Computed values

r2SCAN gives Sc2Ru3Ga5 (C2/c) a volume of 16 Å³/atom.
r2SCAN predicts that Fe5Rh4Ir (P4/mmm) has a volume of 13 Å³/atom.